First-principles data

compound  symmetry  theory  result
Co6ZrSi6  P6/mmm  r²SCAN  nearest neighbours (Co–Si) 2.33 Å; nearest neighbours (Si–Si) 2.33 Å; nearest neighbours (Zr–Si) 2.57 Å
InPdNiSc  F-43m  r²SCAN  nearest neighbours (Ni–In) 2.77 Å; nearest neighbours (Sc–Ni) 2.77 Å; nearest neighbours (Sc–Pd) 2.77 Å